DFT results

Mg₆ScZr₅N₁₂ (P2/m) was studied in r²SCAN, where its V/N equals 11.4 A^3/atom.